{"compound": "rhombohedral O2 Rb1 Tm1", "space_group": "R-3m, No. 166", "system": "F_O center", "method": "HSE06", "remark": "further charges may be stable; 4f levels left out", "(1+/0) level relative to the valence band maximum [eV]": 5.12, "donor ionization energy (1+/0) [eV]": 0.04}
{"compound": "RhSbP", "space_group": "P21/c", "system": "Si on P's site", "method": "r2SCAN with HSE06 band edges", "acceptor ionization energy (0/1−) [eV]": 0.01, "(0/1−) level's depth below the conduction band minimum [eV]": 0.73}
{"compound": "ZrSiO4", "space_group": "I41/amd", "system": "La on Zr's site", "method": "r2SCAN", "(1+/0) level relative to the valence band maximum [eV]": -0.11, "acceptor ionization energy (0/1−) [eV]": 0.10}
{"compound": "M'-LuTaO4", "space_group": "P2/c", "system": "interstitial Ta", "method": "DD-RSH-CAM", "(5+/4+) level relative to the valence band maximum [eV]": 3.72, "(5+/4+) level's depth below the conduction band minimum [eV]": 3.23, "(4+/3+) level relative to the valence band maximum [eV]": 3.80, "(4+/3+) level's depth below the conduction band minimum [eV]": 3.16, "(3+/2+) level relative to the valence band maximum [eV]": 4.33, "(3+/2+) level's depth below the conduction band minimum [eV]": 2.62}
{"compound": "monoclinic In1 Si1 Te3", "space_group": "C2/m, No. 12", "system": "N_Te center, Wyckoff position 8j (0.24, 0.17, 0.74)", "method": "r2SCAN+rVV10 with HSE06 band edges", "(1+/1−) level relative to the valence band maximum [eV]": 0.65, "(1+/1−) level's depth below the conduction band minimum [eV]": 0.44}
{"compound": "dolomite-type MgSn(BO₃)₂", "system": "Sb_Sn center", "method": "HSE06", "(1+/1−) level relative to the valence band maximum [eV]": 4.04, "(1+/1−) level's depth below the conduction band minimum [eV]": 1.80}
{"compound": "monoclinic As2 O8 Sr1 Zn2", "space_group": "P2₁/c, No. 14", "system": "N_O center, Wyckoff position 4e at (0.28, 0.63, 0.0)", "method": "r2SCAN with HSE06 band edges", "(1+/0) level relative to the valence band maximum [eV]": 1.23, "donor ionization energy (1+/0) [eV]": 3.85, "acceptor ionization energy (0/1−) [eV]": 2.92, "(0/1−) level's depth below the conduction band minimum [eV]": 2.16}
{"compound": "beta-HfMo2O8", "space_group": "C2/c", "system": "interstitial Hf", "method": "DD-RSH-CAM", "(4+/2+) level relative to the valence band maximum [eV]": 3.08, "(4+/2+) level's depth below the conduction band minimum [eV]": 2.47, "(2+/1+) level relative to the valence band maximum [eV]": 3.67, "(2+/1+) level's depth below the conduction band minimum [eV]": 1.88, "(1+/0) level relative to the valence band maximum [eV]": 3.94, "donor ionization energy (1+/0) [eV]": 1.61}